| formula | symmetry | theory | remark | calculated band gap [eV] |
|---|---|---|---|---|
| MoSe3 | P6322 | HSE06 | doubtful: the cell's symmetry or starting geometry may have kept it from a lower structure | 0.00 |